gaseous BH2(OtBu), name: (tert-butoxy)borane | ωB97M-V without VV10//ωB97X-D3(BJ) (remark: not checked against measurements) | isotropic static electronic polarizability 10.4 Å^3
gaseous MnI2, name: manganese diiodide | ωB97M-V without VV10//ωB97X-D3(BJ) (remark: not checked against measurements) | isotropic static electronic polarizability 15.1 Å^3
gaseous Sn(CH2Ph)Cl3, name: (benzyl)trichlorotin | ωB97M-V without VV10//ωB97X-D3(BJ) (remark: not checked against measurements) | isotropic static electronic polarizability 24.1 Å^3
gaseous TaCl2(OEt), name: dichloro(ethoxo)tantalum | ωB97M-V without VV10//ωB97X-D3(BJ) (remark: not checked against measurements; spin-contaminated) | isotropic static electronic polarizability 15.9 Å^3
gaseous SiHFClI, name: chlorofluoroiodosilane | ωB97M-V without VV10//ωB97X-D3(BJ) (remark: not checked against measurements) | isotropic static electronic polarizability 10.7 Å^3
gaseous RuH, name: ruthenium monohydride | ωB97M-V without VV10//ωB97X-D3(BJ) (remark: not checked against measurements) | isotropic static electronic polarizability 7.02 Å^3
gaseous NiPr2, name: diisopropylaminyl radical | ωB97M-V without VV10//ωB97X-D3(BJ) (remark: not checked against measurements) | isotropic static electronic polarizability 12.9 Å^3
gaseous Mo(NH2)2, name: diamidomolybdenum | ωB97M-V without VV10//ωB97X-D3(BJ) (remark: not checked against measurements) | isotropic static electronic polarizability 10.8 Å^3
gaseous W(N2), name: (dinitrogen)tungsten | ωB97M-V without VV10//ωB97X-D3(BJ) (remark: not checked against measurements; a ground state's spin is unsure) | isotropic static electronic polarizability 13.6 Å^3
gaseous FCO, name: fluoroformyl radical | ωB97M-V without VV10//ωB97X-D3(BJ) (remark: not checked against measurements) | isotropic static electronic polarizability 2.64 Å^3
gaseous CBr2I, name: dibromoiodomethyl radical | ωB97M-V without VV10//ωB97X-D3(BJ) (remark: not checked against measurements) | isotropic static electronic polarizability 13.6 Å^3
gaseous WFCl2, name: dichlorofluorotungsten | ωB97M-V without VV10//ωB97X-D3(BJ) (remark: not checked against measurements) | isotropic static electronic polarizability 10.1 Å^3
gaseous ScH2(OH), name: dihydrido(hydroxo)scandium | ωB97M-V without VV10//ωB97X-D3(BJ) (remark: not checked against measurements) | isotropic static electronic polarizability 6.91 Å^3
gaseous MoF3, name: molybdenum trifluoride | ωB97M-V without VV10//ωB97X-D3(BJ) (remark: not checked against measurements) | isotropic static electronic polarizability 5.41 Å^3
gaseous WI6, name: tungsten hexaiodide | ωB97M-V without VV10//ωB97X-D3(BJ) (remark: not checked against measurements) | isotropic static electronic polarizability 44.1 Å^3
gaseous WH5, name: tungsten pentahydride | ωB97M-V without VV10//ωB97X-D3(BJ) (remark: not checked against measurements) | isotropic static electronic polarizability 7.27 Å^3
gaseous Ga(NH2)2, name: diamidogallium | ωB97M-V without VV10//ωB97X-D3(BJ) (remark: not checked against measurements) | isotropic static electronic polarizability 8.22 Å^3
gaseous MoCl3(OMe), name: trichloro(methoxo)molybdenum | ωB97M-V without VV10//ωB97X-D3(BJ) (remark: not checked against measurements) | isotropic static electronic polarizability 15.5 Å^3
gaseous Rh(CO)(PF3), name: carbonyl(trifluorophosphine)rhodium | ωB97M-V without VV10//ωB97X-D3(BJ) (remark: not checked against measurements) | isotropic static electronic polarizability 11.2 Å^3
gaseous TiCl2(NH3), name: amminedichlorotitanium | ωB97M-V without VV10//ωB97X-D3(BJ) (remark: not checked against measurements) | isotropic static electronic polarizability 11.4 Å^3
gaseous Mo(CO)4(PH3), name: tetracarbonyl(phosphine)molybdenum | ωB97M-V without VV10//ωB97X-D3(BJ) (remark: not checked against measurements) | isotropic static electronic polarizability 20.7 Å^3
gaseous LaMeCl2, name: dichloro(methyl)lanthanum | ωB97M-V without VV10//ωB97X-D3(BJ) (remark: not checked against measurements) | isotropic static electronic polarizability 13.2 Å^3
gaseous SnMe2(tBu), name: (tert-butyl)dimethyltin | ωB97M-V without VV10//ωB97X-D3(BJ) (remark: not checked against measurements) | isotropic static electronic polarizability 18.6 Å^3
gaseous BCl2(OiPr), name: dichloro(isopropoxy)borane | ωB97M-V without VV10//ωB97X-D3(BJ) (remark: not checked against measurements) | isotropic static electronic polarizability 12.5 Å^3